DFT-r2SCAN gives the (011) monoclinic CoSi surface [P2$_1$/c] (non-spin-polarized) an E$_{vac}$ − E$_F$ of 4.96 eV. Experiment gives CoSi (P213) a work function of 4.87 eV (polycrystal).
DFT-r2SCAN predicts that the (110) tetragonal Rh$_3$CuAl$_4$ surface [P4/mmm] has an E$_{vac}$ − E$_F$ of 4.84 eV.
DFT-r2SCAN gives the (110) L21 Co$_2$FeGe surface an E$_{vac}$ − E$_F$ of 4.74 eV.
DFT-r2SCAN predicts that the (001) tetragonal VRu$_3$Si$_2$ surface [P4/nmm] has an E$_{vac}$ − E$_F$ of 4.81 eV.
DFT-r2SCAN gives the (110) surface of Mn2Cu [I4/mmm] an E$_{vac}$ − E$_F$ of 4.71 eV.
DFT-PBEsol predicts that the (110) tetragonal LaCr$_2$Th$_2$N$_6$ surface [I4/mmm] has an E$_{vac}$ − E$_F$ of 3.45 eV.
r2SCAN+rVV10 gives the (001) surface of Th3IrH4O4 [P4/mbm] an E$_{vac}$ − E$_F$ of 4.02 eV.
DFT-r2SCAN gives the (310) surface of V3PdAu2 [Pmmn] an E$_{vac}$ − E$_F$ of 4.45 eV.